Simulation summary

## gas-phase reaction MoOCl4 → MoCl4 + O
r2SCAN-D4//PBE0-D3(BJ) results
remark: not checked against measurements
bond dissociation enthalpy at 298 K: 487.4 kJ mol⁻¹

## gas-phase reaction Pt(thd)2 → Pt(thd) + thd, thd: 2,2,6,6-tetramethyl-3,5-heptanedionato
ωB97M(2)//PBE0-D3(BJ) results
remark: not checked against measurements
bond dissociation enthalpy at 298 K: 500.3 kJ mol⁻¹

## gas-phase reaction WF6(NMe3) → WF6 + NMe3
ωB97M(2)//PBE0-D3(BJ) results
remark: this method missed its lab check
bond dissociation enthalpy at 298 K: 50.4 kJ mol⁻¹

## gas-phase reaction SbH2(OtBu) → SbH2 + OtBu
ωB97M-V//PBE0-D3(BJ) results
remark: not checked against measurements
bond dissociation enthalpy at 298 K: 265.0 kJ mol⁻¹
free energy change ΔG for the reaction at 298 K, 1 bar: 216 kJ mol⁻¹
free energy change ΔG for the reaction at 500 K, 1 bar: 181 kJ mol⁻¹
free energy change ΔG for the reaction at 700 K, 1 bar: 147 kJ mol⁻¹

## gas-phase reaction GaCl2(NHEt) → GaCl2 + NHEt
ωB97M-V//PBE0-D3(BJ) results
remark: not checked against measurements
bond dissociation enthalpy at 298 K: 331.6 kJ mol⁻¹
free energy change ΔG for the reaction at 298 K, 1 bar: 280 kJ mol⁻¹
free energy change ΔG for the reaction at 500 K, 1 bar: 243 kJ mol⁻¹
free energy change ΔG for the reaction at 700 K, 1 bar: 206 kJ mol⁻¹

## gas-phase reaction HfI(NMe2)3 → Hf(NMe2)3 + I
r2SCAN-D4//PBE0-D3(BJ) results
remark: not checked against measurements
bond dissociation enthalpy at 298 K: 396.9 kJ mol⁻¹

## gas-phase reaction TaF5(NH3) → TaF5 + NH3
r2SCAN-D4//PBE0-D3(BJ) results
remark: not checked against measurements
bond dissociation enthalpy at 298 K: 124.8 kJ mol⁻¹

## gas-phase reaction SrCl2 → SrCl + Cl
ωB97M(2)//PBE0-D3(BJ) results
remark: not checked against measurements
bond dissociation enthalpy at 298 K: 462.6 kJ mol⁻¹

## the gas-phase reaction Zr(NMe2)4(NCMe) → Zr(NMe2)4 + MeCN, NCMe: acetonitrile
ωB97M-V//PBE0-D3(BJ) results
remark: not checked against measurements
bond dissociation enthalpy at 298 K: 29.0 kJ mol⁻¹
free energy change ΔG for the reaction at 298 K, 1 bar: -12 kJ mol⁻¹
free energy change ΔG for the reaction at 500 K, 1 bar: -41 kJ mol⁻¹
free energy change ΔG for the reaction at 700 K, 1 bar: -70 kJ mol⁻¹

## the gas-phase reaction InMe2(SH) → InMe2 + SH
ωB97M(2)//PBE0-D3(BJ) results
remark: not checked against measurements
bond dissociation enthalpy at 298 K: 337.1 kJ mol⁻¹

## gas-phase reaction SnH3(SH) → SnH3 + SH
PBE0-D3(BJ) results
remark: not checked against measurements
bond dissociation enthalpy at 298 K: 303.2 kJ mol⁻¹
reaction entropy ΔSr (298 K, 1 bar): 134 J/(mol K)

## gas-phase reaction Ru(EtCp)Me(CO)2 → RuMe(CO)2 + EtCp
CCSD(T)//PBE0-D3(BJ) results
remark: not checked against measurements
bond dissociation enthalpy at 298 K: 446.6 kJ mol⁻¹

## the gas-phase reaction ReCp(CO)2(PEt3) → ReCp(CO)2 + PEt3
ωB97M(2)//PBE0-D3(BJ) results
remark: not checked against measurements
bond dissociation enthalpy at 298 K: 317.6 kJ mol⁻¹

## gas-phase reaction TaCl4(NMe2) → TaCl4 + NMe2
ωB97M(2)//PBE0-D3(BJ) results
remark: not checked against measurements
bond dissociation enthalpy at 298 K: 320.0 kJ mol⁻¹

## the gas-phase reaction PdCp2 → PdCp + Cp
ωB97M-V//PBE0-D3(BJ) results
remark: not checked against measurements; unsure, as CCSD(T) disagrees; a ground state's spin is unsure; a structure keeps a stray imaginary mode
bond dissociation enthalpy at 298 K: 232.1 kJ mol⁻¹
free energy change ΔG for the reaction at 298 K, 1 bar: 175 kJ mol⁻¹
free energy change ΔG for the reaction at 500 K, 1 bar: 134 kJ mol⁻¹
free energy change ΔG for the reaction at 700 K, 1 bar: 94 kJ mol⁻¹

## gas-phase reaction WF5(OH) → WF5 + OH
ωB97M-V//PBE0-D3(BJ) results
remark: not checked against measurements
bond dissociation enthalpy at 298 K: 388.7 kJ mol⁻¹
free energy change ΔG for the reaction at 298 K, 1 bar: 339 kJ mol⁻¹
free energy change ΔG for the reaction at 500 K, 1 bar: 306 kJ mol⁻¹
free energy change ΔG for the reaction at 700 K, 1 bar: 274 kJ mol⁻¹